Calculated properties

r²SCAN predicts that the Ru$_3$Sn$_7$(100) surface (Im$\bar{3}$m) (terminated by RuSn$_4$ over Ru$_4$Sn$_4$) has a workfunction of 4.3 eV. r²SCAN predicts that the BaAl$_2$Ge$_2$(001) surface (I4/mmm) (terminated by a half layer of Ba over Ge) has a workfunction of 1.4 eV. r²SCAN predicts that the V$_3$B$_2$(110) surface (P4/mbm) (terminated by V over 2 V) has a workfunction of 4.8 eV. r²SCAN gives the SrZn$_5$(100) surface (Pnma) (terminated by a half layer of Zn over Sr) a workfunction of 3.1 eV. r²SCAN predicts that the DyCoGa$_5$(100) surface (P4/mmm) (terminated by 3 Ga over DyCoGa$_2$) has a workfunction of 4.7 eV. r²SCAN+rVV10 gives the (01-12) surface of Hg5Se4S (R3m) (ending in half a plane of Hg over Se, Hg, Se, Hg, Se, Hg and S) a workfunction of 5.5 eV. r²SCAN predicts that the (110) surface of YRh3Si2 (Imma) (ending in half a plane of Rh over Si) has a workfunction of 4.4 eV. r²SCAN predicts that the (001) surface of Y5Al4 (C2/m) (ending in Y over Al) has a workfunction of 2.7 eV. r²SCAN predicts that the (100) surface of Sc4TeSe (P21/m) (ending in Sc over Sc and Se) has a workfunction of 2.4 eV. r²SCAN predicts that the (001) surface of Sc3ZrO (Cm) (ending in ScZr over 2 Sc) has a workfunction of 3.4 eV. r²SCAN+rVV10 predicts that the CrNbS$_5$(20$\bar{1}$) surface (P2$_1$/m) (terminated by 2 S (out of NbS$_2$) over Nb (out of NbS$_2$), S, S, S and Cr) has a workfunction of 4.9 eV. r²SCAN predicts that the B2 HoRh(100) surface (terminated by Ho over Rh) has a workfunction of 3.5 eV.